| Crystal | Symmetry | Case | Method | Remark | Result | experiment |
|---|---|---|---|---|---|---|
| Ca3 S4 Sr1 | P4/mmm, no. 123 | - | HSE06 | - | calculated band gap 3.42 eV | - |
| Bi2 La1 Y1 | R-3m, no. 166 | -1% biaxial strain in the (10-10) plane | r2SCAN+SOC | - | calculated band gap 0.00 eV | - |
| Ag2 Pt3 | P-3m1, no. 164 | - | HSE06 | - | volume 15.9 Å^3/atom | - |
| Sn2Cd2SSe3 | R3m | - | MACE-MPA-0 (machine-learned potential) | without LO-TO splitting | maximum zone-center phonon frequency (no LO-TO splitting) 203 cm-1 | - |
| Ge5 Si1 Sn2 | Cm, no. 8 | - | vdW-DF3-opt2 | - | ΔH_mix relative to SnSi3 (Cm) and SnGe3 (Cm) -1.300 meV per atom | - |
| Cd1 Na1 S4 Sn1 Tl1 | I-4, no. 82 | - | PET-OMAD-S (machine-learned potential) | without LO-TO splitting | maximum zone-center phonon frequency (no LO-TO splitting) 344 cm-1 | - |
| Co1 Fe1 Ta4 | I422, no. 97 | +3% shear strain between [110] and [001] | SevenNet-0 (machine-learned potential) | - | elastic strain energy 1.966 meV per atom; shearing stress (τ) 1.352 GPa | - |
| Cs2 H4 Pt1 | I4/mmm, no. 139 | - | DD-PBE0 | - | calculated band gap 4.89 eV | - |
| As2 Co2 Ta1 | P-3m1, no. 164 | - | HSE06 | - | elastic stiffness c33 305.5 GPa; elastic stiffness c44 85.79 GPa; polycrystalline Poisson's ratio ν (Hill average) 0.325; polycrystalline P-wave velocity 5.444 km s⁻¹; transverse sound velocity vt of the polycrystalline aggregate 2.773 km s⁻¹; Debye temperature (elastic) 380.4 K | - |
| Fe1 Ir7 | Fm-3m, no. 225 | at 10 GPa | AM05 | not the ground state | total magnetic moment per atom 0.37 μB/atom | - |
| La1 Nb1 O6 Sr2 | R-3, no. 148 | - | r2SCAN | - | density ρ 5.479 g/cm³; average nearest-neighbor distance ⟨dNN⟩ 2.140 Å; unit cell dimension a 6.069 Å; c 14.34 Å; mean bond length between the Sr site and its 9 nearest neighbours 2.843 Å | - |
| Rb2CN2 (rubidium carbodiimide) | C2/m, no. 12 | - | PET-OMat-S (machine-learned potential) | - | bulk modulus K 24 GPa | - |
| Y2PtAg | Fm-3m | - | r2SCAN+SOC | - | volume 22.2 Å^3/atom | - |
| Au3 Ni1 | P4/mmm, no. 123 | - | PBEsol | - | N(E) within ~0.2 eV of EF 0.627 states/eV per atom; unscreened plasma energy averaged over polarisation directions 5.854 eV; ab-plane unscreened plasma frequency 5.796 eV; bare c-axis plasma frequency ωp,c 5.968 eV; ρ0λ averaged over transport directions 10.05 10⁻¹⁶ Ω m²; ρλ perpendicular to the c-axis 10.05 10⁻¹⁶ Ω m² | - |
| Hf1 Ir1 Mo1 Zr1 | F-43m, no. 216 | - | BEEF-vdW | - | bulk modulus K 182 GPa | - |
| Cs1 Fr3 H4 Pt2 | Amm2, no. 38 | - | MS2 | - | formation energy from the elements -0.22 eV per atom | - |
| Cu4 K4 S3 Se1 | Imm2, no. 44 | +2.4% biaxial strain in the (010) plane, other dimensions held | N12 | - | calculated direct gap Eg,dir 0.537 eV | - |
| Sc3 Si5 | P-62m, no. 189 | - | MACE-MPA-0 (machine-learned potential) | - | volume 16.8 Å^3/atom | - |
| BaTa2O6 | P-31m | -0.8% biaxial strain in the (0001) plane | mBJ | - | calculated direct gap Eg,dir 5.950 eV | unstrained BaTa2O6 (tetragonal, P4/mbm): band gap 3.8 eV |
| Fe4 Pd1 Pt3 | C222, no. 21 | - | r2SCAN | - | formation energy from the elements -0.24 eV per atom | - |
| Ba1 O6 Sb1 Sc1 Sr1 | F-43m, no. 216 | - | r2SCAN | - | static dielectric constant 28.2 | - |
| As3 In4 Sb1 | R3m, no. 160 | - | PBEsol | without LO-TO splitting | maximum zone-center phonon frequency (no LO-TO splitting) 213 cm-1 | - |
| Hf2ZrSnSe8 | P3m1 | - | rVV10 | - | volume 26.2 Å^3/atom | - |
| MoSe2 (molybdenum diselenide) | Pa-3, no. 205 | - | BEEF-vdW | - | calculated band gap 0.00 eV | MoSe2 (2H, P63/mmc): band gap 1.1 eV (indirect) |